Computed values

At the r²SCAN level, monoclinic C2N3Sc8 (20-1) (space group C2/m, #12) shows a surface energy per unit area of 1.29 J m-2.

At the r²SCAN level, cubic CoRhV6 (110) (space group Pm-3, #200) shows a surface energy per unit area of 3.08 J m-2.

At the r²SCAN level, the (12-38) surface of Pb4SeS3 (space group R-3m) shows a surface energy per unit area of 0.27 J m-2.

At the r2SCAN+rVV10 level, the (111) surface of Ag2TeSe3 (space group Cc) shows a surface energy per unit area of 0.48 J m-2.